DFT results

With OFR2, we obtain for La3CeCu2O8 (Amm2) (at 6 GPa) a DOS spin polarization near E_F of 13.81 % and a max. atomic spin moment m_s of 0.107 μ_B.